Task: estimate the r²SCAN+rVV10 result for Ca4Cu3Ga in #25.
Answer: total magnetic moment per atom 0.00 Bohr magnetons per atom

Task: estimate the DFT-r2SCAN result for MgZr3N in #221.
Answer: heat of formation -0.80 eV/atom